Simulation summary

RPA@PBEsol gives CoFeCrSi [F-43m, No. 216] (remark: doubtful: it includes the strain energy of another functional's geometry) an E_f of -0.19 eV per atom.